Pd2Pt6Si (Immm), under uniaxial strain of -0.5% in the [010] direction by DFT-r2SCAN → N(E) within ~0.2 eV of EF 0.982 states/eV per atom, ΔE vs. the undeformed cell 0.214 meV per atom, uniaxial stress (+ tensile, − compressive) -1.130 GPa
Pd7Sn3 (C2/m) by MN15-L → N(E) within ~0.2 eV of EF 0.374 states/eV per atom
MgSc4Ir2 (R-3m) by DFT-PBEsol → N(E) within ~0.2 eV of EF 0.857 states/eV per atom, arithmetic mean of the Voigt and Reuss shear moduli 25.01 GPa, Young's modulus (Voigt–Reuss–Hill average) 69.71 GPa, elastic stiffness c11 135.7 GPa, elastic stiffness c12 95.80 GPa, elastic stiffness c13 93.67 GPa
TaPt2S2Se4 (P3m1), at the lattice parameters of TaSn2S2Se4 by SCAN → N(E) within ~0.2 eV of EF 0.258 states/eV per atom
TaNi2 (Fd-3m) by DFT-HSE06 → N(E) within ~0.2 eV of EF 1.187 states/eV per atom, arithmetic mean of the Voigt and Reuss shear moduli 69.87 GPa, Young's modulus (Voigt–Reuss–Hill average) 191.2 GPa, elastic stiffness c11 298.5 GPa, elastic stiffness c12 213.2 GPa, elastic stiffness c44 97.30 GPa
CaFeIrGe2 (I-4m2) by PBEsol+SOC → N(E) within ~0.2 eV of EF 0.719 states/eV per atom, largest on-site spin moment 0.886 μ_B, largest magnitude of the atomic orbital moment μL 0.013 μ_B
HfFeH (Pmma) by DFT-PBEsol → N(E) within ~0.2 eV of EF 0.440 states/eV per atom, near-EF spin polarization 34.37 %, largest on-site spin moment 1.106 μ_B, magnetocrystalline anisotropy energy (positive for an easy axis) -0.024 meV per atom, MAE per unit volume (positive for easy-axis anisotropy) -0.349 MJ/m³, orbital moment of the most magnetic element 0.039 μ_B
Mo4Cu3 (Fmmm), under uniaxial strain of +3.6% in the [001] direction by HISS → N(E) within ~0.2 eV of EF 0.562 states/eV per atom